- Ti4W5 (P-3m1, no. 164), biaxially strained by -1% in the (10-10) plane: PBEsol calculated band gap Eg 0.00 eV